{"formula": "V6NiPt3", "sg": "Amm2", "xc": "DFT-PBEsol", "remark": "doubtful: a label or description may not fit the structure that was computed", "enthalpy of mixing ΔH_mix from the I4/mmm end members V3Ni2 and V3Pt2 [meV atom⁻¹]": 0.826}